Calculated properties

Q: What does r²SCAN+rVV10 give for a bilayer with PdSe$_{2}$ on top of MoS$_{2}$?
A: The interface binding energy is 16.0 meV/Å^2, the separation between the two sheets is 3.25 Å and the interfacial dipole shift is -0.0547 eV.